Computed values

Within r2SCAN+rVV10, P-3m1 Pr2O2Se(0001) on Cmcm Al2TiO5(010) is found to have an ideal work of separation of 1.36 J/m2, a closest atomic contact across the interface of 1.78 Å and an interface dipole potential step ΔV of -1.43 eV.
Within r2SCAN+rVV10, a film of orthorhombic CrB4(101) on rhombohedral LaCuO2(01-12) (remark: this method failed a lab check: work of separation) is found to have an ideal work of separation of 1.37 J/m2.
Within r2SCAN+rVV10, a film of hexagonal MoTe2(0001) on rhombohedral In6WO12(0001) is found to have an ideal work of separation of 0.45 J/m2, a closest atomic contact across the interface of 3.12 Å and an interface dipole potential step ΔV of -0.52 eV.
Within r2SCAN+rVV10, I4/mmm In(101) on Pmn21 AgCu2PS4(010) (remark: this method failed a lab check: work of separation) is found to have an ideal work of separation of 0.45 J/m2.
a film of cubic NiAl(110) on cubic K(110) was studied in r2SCAN+rVV10, where its ideal work of separation equals 1.01 J/m2, its closest atomic contact across the interface equals 3.11 Å and its interfacial contact potential equals 2.38 eV.
Within r2SCAN+rVV10, a film of cubic ScPdSb(110) on cubic ScPtSb(110) is found to have an ideal work of separation of 3.08 J/m2, a closest atomic contact across the interface of 2.72 Å and an interface dipole potential step ΔV of -0.07 eV.
a film of cubic ZrIr3(110) on hexagonal Zr5Si3(10-10) was studied in r2SCAN+rVV10, where its ideal work of separation equals 5.98 J/m2, its closest atomic contact across the interface equals 2.32 Å and its interfacial contact potential equals 1.02 eV.
Within r2SCAN+rVV10, a film of cubic MgAg(100) on cubic GaSb(110) (remark: this method failed a lab check: work of separation) is found to have an ideal work of separation of 1.22 J/m2.
a film of rhombohedral HgIn(11-20) on cubic Mo(110) was studied in r2SCAN+rVV10, where its ideal work of separation equals 2.73 J/m2, its closest atomic contact across the interface equals 2.86 Å and its interfacial contact potential equals -0.56 eV.
P63/mcm Ti5Si3(10-10) on Fd-3m Ca2Nb2O7(110) was studied in r2SCAN+rVV10 (remark: this method failed a lab check: work of separation), where its ideal work of separation equals 1.85 J/m2.
a film of cubic CdTe(111)B on monoclinic BaO2H2(10-1) was studied in r2SCAN+rVV10, where its ideal work of separation equals 0.58 J/m2, its closest atomic contact across the interface equals 2.10 Å and its interface dipole potential step ΔV equals 1.11 eV.
a film of tetragonal TiAlN2(110) [rock salt (100)] on orthorhombic Sr2Si(001) was studied in r2SCAN+rVV10 (remark: this method failed a lab check: work of separation), where its ideal work of separation equals 0.89 J/m2.
Within r2SCAN+rVV10, a film of rhombohedral CdCN2(01-12) on tetragonal SnO(001) is found to have an ideal work of separation of 0.35 J/m2, a closest atomic contact across the interface of 3.34 Å and an interface dipole potential step ΔV of 0.22 eV.
a film of orthorhombic Ti9Se2(100) on rhombohedral KDyS2(0001) was studied in r2SCAN+rVV10 (remark: this method failed a lab check: work of separation), where its ideal work of separation equals 0.69 J/m2.
a film of cubic BAs(100) on tetragonal RuIn3(001) was studied in r2SCAN+rVV10, where its ideal work of separation equals 2.39 J/m2, its closest atomic contact across the interface equals 2.36 Å and its interface dipole potential step ΔV equals 1.08 eV.
Within r2SCAN+rVV10, P-3m1 CaI2(0001) on R3m InSe(0001) is found to have an ideal work of separation of 0.15 J/m2, a closest atomic contact across the interface of 3.81 Å and an interface dipole potential step ΔV of -0.16 eV.